Computed values

Formula; Space group; Case; Method; Remark; Result
Ba4TiP4; P-43n; (110) slab, Ba-terminated, with P, Ba, BaP, TiP, Ba, P (out of BaP) and BaP beneath, from the bulk band edges; r2SCAN+rVV10; -; valence band maximum below the vacuum level 2.53 eV
Ba2ZrTiO6; Fm-3m; interstitial H; r2SCAN with HSE06 band edges; further charges may be stable; emission linewidth at room temperature for hole capture by the 0 charge state 0.62 eV
MgBe2S3; Cc; Ni dopant on a Mg site (Ni(Mg)), in the growth that favours it most; r2SCAN with HSE06 band edges; -; "defect formation energy at the valence band maximum (q = +2) 0.03 eV; defect formation energy at the valence band maximum (q = +1) -0.40 eV; defect formation energy at the valence band maximum (q = 0) 0.18 eV; defect formation energy at the valence band maximum (q = -1) 2.93 eV; defect formation energy at the valence band maximum (q = -2) 7.37 eV"
α-niobium dioxide; I4_1/a; (100) slab, O-terminated, with O and Nb beneath; r²SCAN; -; work function Φ 3.79 eV
GdBiO4; P2_1/c; (210) slab, terminated by 2 O (out of 3 O), with O, O, O, O (out of 3 O) and O beneath; r²SCAN; -; specific surface energy 0.98 J/m2
monoclinic zirconia; P2_1/c; pair made of a Nb dopant on a Zr site and a N dopant on an O site (Nb(Zr)–N(O)); HSE06; -; "binding energy of the complex (energy released on pairing) for (N(O)-Nb(Zr))^••• formed from N(O)^•• + Nb(Zr)^• -0.24 eV; binding energy of the complex (energy released on pairing) for (N(O)-Nb(Zr))^× formed from N(O)′ + Nb(Zr)^• 0.60 eV; binding energy of the complex (energy released on pairing) for (N(O)-Nb(Zr))′ formed from N(O)′ + Nb(Zr)^× 0.15 eV; binding energy of the complex (energy released on pairing) for (N(O)-Nb(Zr))′′ formed from N(O)′ + Nb(Zr)′ -0.21 eV"
Bi2In4S9; P21/m; (101) surface, ending in Bi over S, from the bulk band edges; r2SCAN+rVV10; -; valence band maximum below the vacuum level 5.40 eV
D8₈ Mn5Si3; -; (0001) slab, terminated by 2 Mn, with Mn3Si3 beneath; r²SCAN; -; work function Φ 3.82 eV
KZn4P3; R-3m; K self-interstitial (K(i)); r2SCAN with HSE06 band edges; further charges may be stable; "ε(+/0) − Ev 1.05 eV; Ec − ε(+/0) 0.15 eV"
Ag2BeGeS4; I-4; antisite Be on the Ge sublattice (Be(Ge)); r2SCAN with HSE06 band edges; further charges may be stable; "no. of unpaired e⁻ (charge 0) 0.00; no. of unpaired e⁻ (charge -1) 1; no. of unpaired e⁻ (charge -2) 0.00"
magnesium cyanamide; P6_3/mmc; O dopant on a N site (O(N)), in the growth that favours it most; r2SCAN with HSE06 band edges; -; midgap formation energy 3.09 eV
ordered ZnSe0.5S0.5; P3m1; S self-interstitial (S(i)); HSE06; -; "ε(+/0) − Ev 0.24 eV; Ec − ε(+/0) 2.41 eV; ε(0/2-) − Ev 2.42 eV; Ec − ε(0/2-) 0.24 eV"
chalcopyrite magnesium silicon arsenide; -; As self-interstitial (As(i)); r2SCAN with HSE06 band edges; -; "ε(2+/+) − Ev 0.20 eV; Ec − ε(2+/+) 1.60 eV; ε(+/0) − Ev 0.78 eV; Ec − ε(+/0) 1.03 eV; ε(0/-) − Ev 0.97 eV; Ec − ε(0/-) 0.83 eV"
ordered Hf0.5Zr0.5O2; P-4m2; interstitial H (H(i)), in the growth that favours it most; r2SCAN with HSE06 band edges; -; midgap formation energy 1.28 eV
InGa2N3; Cmc2_1; C dopant on a N site (C(N)), site 4a at 0 0.19 0.59, in equilibrium with the phases into which the crystal would decompose; r2SCAN with HSE06 band edges; -; midgap formation energy 3.28 eV
Cu2HgSnSe3S; Cm; Er dopant on a Hg site (Er(Hg)); HSE06; 4f levels left out; "ε(+/0) − Ev 0.41 eV; Ec − ε(+/0) 0.00 eV"
Ba2ScO3F; I4mm; Sc vacancy; r2SCAN with HSE06 band edges; -; "zero-phonon line energy E_ZPL for capture of an electron by the defect with charge -2 3.12 eV; relaxation energy for electron capture in charge state -2 0.75 eV; average phonon energy for electron capture in charge state -2 32 meV; lower limit of the Huang-Rhys parameter for electron capture at q = -2 23.6; classical electron capture barrier for charge state -2 1.88 eV; luminescence peak if a centre of charge -2 captures an electron radiatively 2.37 eV"
hexagonal lanthanum oxide; -; pair made of an O self-interstitial and a Si dopant on a La site (O(i)–Si(La)); HSE06; the host may rearrange around Si_La–O_i(-3); total magnetization for charge state q = -3 0 μ_B
AgCd2GaSe4; I-42m; In dopant on a Cd site (In(Cd)); HSE06; -; "ε(+/0) − Ev 1.43 eV; Ec − ε(+/0) 0.01 eV"
Ga2Si2O7; P21/c; Sn on Ga's site; HSE06; further charges may be stable; "ε(+/-) − Ev 4.46 eV; Ec − ε(+/-) 1.37 eV"
CuMn3(PO4)4; Pm; (010) slab, terminated by 2 O, with CuMnP2O4 beneath; r²SCAN; -; work function Φ 7.70 eV
Al2Te5; C2/m; (001) surface, ending in half a plane of Te over Te and AlTe, from the bulk band edges; HSE06; -; EA 3.87 eV
BaAg3Al2; Cmcm; (110) slab, Ag-terminated, with Ag beneath and, on the other side, Ba-terminated, with 2 Al beneath; r²SCAN; -; "mean surface energy γ 0.78 J/m2; average isotropic surface stress (positive = tensile) 0.4 N/m"
perovskite BaZrS3; Pnma; (001) surface, ending in 2 S over S, from the bulk band edges; r2SCAN+rVV10; -; valence band maximum below the vacuum level 6.28 eV
K8At5Br3; R-3m; Br vacancy; r2SCAN+rVV10 with HSE06 band edges; further charges may be stable; "no. of unpaired e⁻ (charge +1) 0.00; no. of unpaired e⁻ (charge 0) 1"
Sr2MgWO6; I4/m; Nb on W's site; HSE06; -; "ε(+/-) − Ev 0.85 eV; Ec − ε(+/-) 3.61 eV"
CdI2-type nickel dioxide; -; Ni self-interstitial (Ni(i)); r2SCAN+rVV10 with HSE06 band edges; -; no. of unpaired e⁻ (charge +2) 2
rhombohedral lanthanum aluminate; -; Ni diffusing interstitially, q=+1, unpaired electrons: 1; HSE06; this method missed its lab check; three-dimensional diffusion barrier 1.99 eV
hafnium silicate; I4_1/amd; pair made of antisite Si on the Hf sublattice and antisite Si on the Hf sublattice (Si(Hf)–Si(Hf)); PBE0; "some electrons of Si_Hf–Si_Hf(-4) may be the host's own; Si_Hf–Si_Hf(-4) may not be converged"; binding energy of the complex (energy released on pairing) for (Si(Hf)-Si(Hf))′′′′ formed from Si(Hf)′′ + Si(Hf)′′ 0.56 eV
spinel zinc thiochromite; Fd-3m; (100) slab, terminated by half a plane of Zn, with 2 S beneath; r²SCAN; -; "mean surface energy γ 0.87 J/m2; filled surface-state level above Ev 0.68 eV; average isotropic surface stress (positive = tensile) -0.2 N/m"
OsSbS; P2_1/c; (010) slab, SbS-terminated, with Os beneath, from the bulk band edges; r²SCAN; -; valence band maximum below the vacuum level 5.21 eV
RbY(SeO3)Cl2; P-1; (011) slab, Cl-terminated, with O beneath, from the bulk band edges; r²SCAN; -; EA 2.73 eV